Compound  Symmetry  Case  Method  Result
Ga4BAs5  R3m  neutral Ga vacancy (site 1 of 4), 40-atom cell  r2SCAN meta-GGA  mean outward displacement of first-shell atoms from the defect site -0.177 angstrom; maximum displacement of a host atom from its unrelaxed position 0.266 angstrom
TiZrTe₃  P2₁/m, No. 11  -  r2SCAN+D3(BJ)-ATM  mean atomic volume 26.7 Å^3/atom
hexagonal Mg₃BN₃  -  chromium substitutional on magnesium (4-fold site), 1 out of 18  r2SCAN meta-GGA  computed largest eigenvalue gap in the neighborhood of the Fermi level 0.566 eV; computed gap between the highest occupied and lowest unoccupied levels 0.566 eV
ZnCo₄  I4/m, No. 87  (110) surface plane, 3.9 Å thick film  DFT (PBEsol)  WF 4.50 eV